Computed values

We ran r²SCAN on the (111) monoclinic K2H6TeO10Se surface [C2/c] (terminated by KH2 over K) and found that its filled surface-state position with respect to the VB maximum is 0.18 eV and its directionally averaged tensile surface stress is 0.2 N/m.